Calculated properties

compound  space group  system  functional  result
cubic Cr4SnS8  F-43m  -  PBEsol+DMFT  calculated bandgap 0.73 eV
tetragonal HfTiCu(110) surface  P4/nmm  10.8 Å thick film  PBEsol  γ_surf 2.13 J/m^2